DFT results

Within r2SCAN, hexagonal Ag3 Au2 Ca3 in P$\bar{6}$2m is found to have a bulk modulus K of 56 GPa.